Calculated properties

formula & system & theory & Mg-Ga distance in the product between the atoms that were meant to bond [Å] & C–P distance for the bond formed in the reaction, in the product [Å] \\
\hline
clean GaP(110) & reaction Mg(C5H5)2(g) → MgC5H5* + C5H5* (dissociative adsorption; MgC5H5 goes to the Ga atom and C5H5 to the P atom) at two top atoms that face each other across a trough (bare Ga and bare P), 1.25 nm² cell & r2SCAN+rVV10 & 3.17 & 1.94 \\